formula, system, functional, remark, TS Si···Cl distance (bond cleavage) [Å], "imaginary frequency of the transition state (magnitude, rigid slab) [cm^-1]", "Q_ads^TS (Bader, net) [e]", ZPE correction to the forward barrier [eV]
Si2Cl6* dissociation into SiCl2SiCl3* and Cl* on Si-terminated Mo3Si(110) with 5.9 preadsorbed Br atoms per nm², 1.35 nm² cell, rev-vdW-DF2, DFT didn't follow the whole path, 2.32, 96, -0.29, -0.02
"breakup of surface-bound SiClN(CH3)2 into an adsorbed SiN(CH3)2 fragment and one chlorine adatom on the scandium/silicon-terminated (010) face of ScSi (c the shortest axis, b the longest)", -, rev-vdW-DF2, the saddle is mainly another motion than the bond's breaking, 2.27, 42, -1.11, 0.00
dissociation of adsorbed SiCl4 into adsorbed SiCl3 and Cl on Ni/Si-terminated NiSi(111) with 7.8 preadsorbed Ni atoms per nm², 1.16 nm² cell, rev-vdW-DF2, DFT didn't follow the whole path, 2.10, 89, -0.12, -0.01
the reaction SiH3Cl* → SiH3* + Cl* on Si-terminated CoSi2(111) precovered with 1.8 PF3 per nm², 1.12 nm² cell, rev-vdW-DF2, -, 2.31, 202, -0.18, -0.03
SiHCl3* dissociation into SiHCl2* and Cl* on Si-terminated NbSi2(10-12) with 11.7 preadsorbed F atoms per nm², 1.53 nm² cell, rev-vdW-DF2, "the layer has a lower arrangement that the search missed; the barrier may be too high, as the path starts above the reactants' lowest state; the surface itself rearranges; counts from the reactant's rearranged layer; the top may be too high, as its layer is in a higher form than the reactant's; may include a further rebuilding of the surface", 2.33, 121, -0.19, -0.03